Relaxed structures from a DFT study of the reaction SiH3* → SiH2* + H* (decomposition of an adsorbed fragment; the group's H moves to a surface C atom that is bonded to its site) at the two atoms of one dimer (C-SiH3 and bare C) on otherwise H-covered diamond(001)-2×1

They can include metastable forms and reference structures, such as a clean host or a free molecule. Learned potentials proposed many of the starting structures, and made any amorphous part.

A slab (C112H33Si, net moment 1 μB), relaxed in r2SCAN+rVV10 with the first 48 atoms held:
146
Lattice="10.0618 0 0 0 10.0618 0 0 0 22.5" pbc="T T F"
H 0 2.59 6
H 2.515 2.59 6
H 5.031 2.59 6
H 7.546 2.59 6
H 0 4.957 6
H 2.515 4.957 6
H 5.031 4.957 6
H 7.546 4.957 6
H 0 7.62 6
H 2.515 7.62 6
H 5.031 7.62 6
H 7.546 7.62 6
H 0 9.988 6
H 2.515 9.988 6
H 5.031 9.988 6
H 7.546 9.988 6
C 0 2.973 7.01
C 2.515 2.973 7.01
C 5.031 2.973 7.01
C 7.546 2.973 7.01
C 0 4.573 7.01
C 2.515 4.573 7.01
C 5.031 4.573 7.01
C 7.546 4.573 7.01
C 0 8.004 7.01
C 2.515 8.004 7.01
C 5.031 8.004 7.01
C 7.546 8.004 7.01
C 0 9.604 7.01
C 2.515 9.604 7.01
C 5.031 9.604 7.01
C 7.546 9.604 7.01
C 1.258 0 7.785
C 3.773 0 7.785
C 6.289 0 7.785
C 8.804 0 7.785
C 1.258 2.515 7.785
C 3.773 2.515 7.785
C 6.289 2.515 7.785
C 8.804 2.515 7.785
C 1.258 5.031 7.785
C 3.773 5.031 7.785
C 6.289 5.031 7.785
C 8.804 5.031 7.785
C 1.258 7.546 7.785
C 3.773 7.546 7.785
C 6.289 7.546 7.785
C 8.804 7.546 7.785
C 1.265 1.258 8.623
C 3.765 1.258 8.623
C 6.296 1.258 8.622
C 8.797 1.258 8.622
C 1.265 6.288 8.623
C 3.765 6.288 8.623
C 6.296 6.288 8.622
C 8.797 6.289 8.622
C 1.267 3.773 8.784
C 3.762 3.773 8.784
C 6.297 3.773 8.784
C 8.794 3.773 8.782
C 1.267 8.804 8.782
C 3.764 8.804 8.781
C 6.3 8.804 8.78
C 8.795 8.804 8.782
C 0 1.258 9.498
C 5.031 1.257 9.498
C 0 6.289 9.498
C 5.031 6.29 9.498
C 2.516 1.258 9.6
C 7.547 1.257 9.597
C 0 3.773 9.586
C 5.028 3.773 9.59
C 2.516 6.289 9.6
C 7.547 6.289 9.597
C 0.001 8.804 9.586
C 5.034 8.804 9.581
C 2.516 3.773 9.692
C 7.546 3.773 9.686
C 2.515 8.804 9.685
C 7.548 8.804 9.685
C 0.001 0.015 10.392
C 5.034 0.013 10.388
C -0.001 2.5 10.392
C 5.024 2.5 10.396
C -0.001 5.046 10.392
C 5.024 5.046 10.396
C 0.001 7.532 10.392
C 5.034 7.534 10.388
C 2.516 0.012 10.571
C 7.548 0.012 10.57
C 2.513 2.503 10.58
C 7.549 2.502 10.57
C 2.513 5.043 10.58
C 7.549 5.045 10.57
C 2.516 7.535 10.571
C 7.548 7.534 10.57
C 1.169 0.014 11.383
C 3.866 0.009 11.373
C 6.202 0.013 11.379
C 8.894 0.014 11.382
C 1.165 2.501 11.386
C 3.86 2.494 11.398
C 6.21 2.5 11.389
C 8.892 2.5 11.38
C 1.165 5.045 11.386
C 6.21 5.046 11.389
C 8.892 5.046 11.38
C 3.86 5.052 11.398
C 1.169 7.532 11.383
C 3.866 7.537 11.373
C 6.202 7.533 11.379
C 8.894 7.532 11.382
C 5.826 3.773 12.102
C 4.223 1.242 12.201
C 0.809 1.257 12.209
C 5.844 1.251 12.209
C 9.248 1.257 12.206
C 0.801 3.773 12.18
C 4.228 3.773 12.227
C 9.24 3.773 12.176
C 0.809 6.289 12.209
C 4.223 6.305 12.201
C 5.844 6.295 12.209
C 9.248 6.289 12.206
C 0.813 8.804 12.18
C 4.22 8.804 12.173
C 5.846 8.804 12.176
C 9.249 8.804 12.179
H 3.789 1.209 13.201
H 6.275 1.248 13.214
H 1.242 1.258 13.213
H 8.812 1.259 13.21
H 1.203 3.773 13.196
H 8.808 3.773 13.182
H 1.242 6.289 13.213
H 3.789 6.338 13.201
H 6.275 6.298 13.214
H 8.812 6.288 13.21
H 1.236 8.804 13.189
H 3.793 8.804 13.18
H 6.269 8.804 13.185
H 8.825 8.804 13.188
Si 3.729 3.771 14.073
H 2.91 2.597 14.466
H 2.921 4.952 14.471
H 4.951 3.764 14.919
